Simulation summary

crystal  symmetry  functional  remark  result
rhombohedral CrAuSeS  R3m, No. 160  r²SCAN+rVV10  -  maximum eigenvalue of the hole effective-mass tensor 0.61 m₀; separation ΔE between the top valence band and the next lower band at the hole band edge 0.00 eV; minimum interband spacing to the next-higher band over near-edge electron states 0.57 eV; closest approach in energy of the top valence band to the next lower band around the VBM 0.00 eV
monoclinic FeRbSe₂  C2/c, No. 15  r²SCAN+rVV10  -  maximum eigenvalue of the hole effective-mass tensor 4.72 m₀; separation ΔE between the top valence band and the next lower band at the hole band edge 0.37 eV; minimum interband spacing to the next-higher band over near-edge electron states 0.03 eV; closest approach in energy of the top valence band to the next lower band around the VBM 0.25 eV
Li7BiO6  R3m  DFT-r2SCAN  -  maximum eigenvalue of the hole effective-mass tensor 5.73 m₀; separation ΔE between the top valence band and the next lower band at the hole band edge 0.38 eV; minimum interband spacing to the next-higher band over near-edge electron states 3.33 eV; closest approach in energy of the top valence band to the next lower band around the VBM 0.26 eV; absolute CBM offset between spin channels 0.00 eV; energy separation between the VBM and the opposite-spin valence band edge 0.00 eV
orthorhombic LuAgSe₂  P2₁2₁2₁, No. 19  DFT-r2SCAN  -  maximum eigenvalue of the hole effective-mass tensor 0.97 m₀; separation ΔE between the top valence band and the next lower band at the hole band edge 0.35 eV; minimum interband spacing to the next-higher band over near-edge electron states 0.00 eV; closest approach in energy of the top valence band to the next lower band around the VBM 0.26 eV
rhombohedral ordered Sn₀.₅Ge₀.₅Te  R3m, No. 160  r²SCAN+rVV10  -  maximum eigenvalue of the hole effective-mass tensor 0.28 m₀; separation ΔE between the top valence band and the next lower band at the hole band edge 0.81 eV; minimum interband spacing to the next-higher band over near-edge electron states 0.06 eV; closest approach in energy of the top valence band to the next lower band around the VBM 0.69 eV; valence-band complexity factor 6.0
tetragonal ZnAc₂O₄  I4/mmm, No. 139  DFT-r2SCAN  or more  maximum eigenvalue of the hole effective-mass tensor 50 m₀
cubic spinel zinc germanate  Fd3̄m, No. 227  DFT-r2SCAN  -  maximum eigenvalue of the hole effective-mass tensor 2.31 m₀; separation ΔE between the top valence band and the next lower band at the hole band edge 0.00 eV; minimum interband spacing to the next-higher band over near-edge electron states 1.88 eV; closest approach in energy of the top valence band to the next lower band around the VBM 0.00 eV
tetragonal ZnRbP  P4/nmm, No. 129  r²SCAN+rVV10  -  maximum eigenvalue of the hole effective-mass tensor 8.51 m₀; separation ΔE between the top valence band and the next lower band at the hole band edge 0.00 eV; minimum interband spacing to the next-higher band over near-edge electron states 0.99 eV; closest approach in energy of the top valence band to the next lower band around the VBM 0.00 eV; absolute CBM offset between spin channels 0.00 eV; energy separation between the VBM and the opposite-spin valence band edge 0.00 eV
Sn(SCN)2  P-1  r²SCAN+rVV10  -  maximum eigenvalue of the hole effective-mass tensor 4.71 m₀; separation ΔE between the top valence band and the next lower band at the hole band edge 0.27 eV; minimum interband spacing to the next-higher band over near-edge electron states 0.52 eV; smallest direct gap between the top two valence bands near the band edge 0.01 eV
cubic Hg₄B₆O₁₃  I4̄3m, No. 217  DFT-r2SCAN  -  maximum eigenvalue of the hole effective-mass tensor 13.34 m₀; separation ΔE between the top valence band and the next lower band at the hole band edge 0.13 eV; minimum interband spacing to the next-higher band over near-edge electron states 3.05 eV; closest approach in energy of the top valence band to the next lower band around the VBM 0.00 eV; absolute CBM offset between spin channels 0.00 eV; energy separation between the VBM and the opposite-spin valence band edge 0.00 eV
NiHfS2Br2  R-3m  r²SCAN+rVV10  -  maximum eigenvalue of the hole effective-mass tensor 31.41 m₀; separation ΔE between the top valence band and the next lower band at the hole band edge 0.00 eV; minimum interband spacing to the next-higher band over near-edge electron states 0.51 eV; closest approach in energy of the top valence band to the next lower band around the VBM 0.00 eV
cubic InCoK₂H₆  Fm3̄m, No. 225  DFT-r2SCAN  -  maximum eigenvalue of the hole effective-mass tensor 0.20 m₀; separation ΔE between the top valence band and the next lower band at the hole band edge 0.75 eV; minimum interband spacing to the next-higher band over near-edge electron states 0.00 eV; closest approach in energy of the top valence band to the next lower band around the VBM 0.65 eV; n-type Nv*K* 54.9
PdSeIBr  P-1  r²SCAN+rVV10  -  maximum eigenvalue of the hole effective-mass tensor 2.903 m₀; separation ΔE between the top valence band and the next lower band at the hole band edge 0.14 eV; highest conduction- or valence-band effective mass m* in any direction 2.90 m₀; larger of the electron and hole density-of-states effective masses 1.78 m₀
cubic Al₂HgO₄  Fd3̄m, No. 227  DFT-r2SCAN  -  maximum eigenvalue of the hole effective-mass tensor 1.16 m₀; separation ΔE between the top valence band and the next lower band at the hole band edge 0.00 eV; minimum interband spacing to the next-higher band over near-edge electron states 2.92 eV; closest approach in energy of the top valence band to the next lower band around the VBM 0.00 eV
orthorhombic AgTlS  Pnma, No. 62  DFT-r2SCAN  -  maximum eigenvalue of the hole effective-mass tensor 3.87 m₀; separation ΔE between the top valence band and the next lower band at the hole band edge 0.13 eV; minimum interband spacing to the next-higher band over near-edge electron states 0.52 eV; closest approach in energy of the top valence band to the next lower band around the VBM 0.06 eV
orthorhombic Zn₂HgS₃  Imm2, No. 44  r²SCAN+rVV10  -  maximum eigenvalue of the hole effective-mass tensor 3.09 m₀; separation ΔE between the top valence band and the next lower band at the hole band edge 0.08 eV; minimum interband spacing to the next-higher band over near-edge electron states 2.66 eV; closest approach in energy of the top valence band to the next lower band around the VBM 0.01 eV; heavier-carrier mean m* 0.65 m₀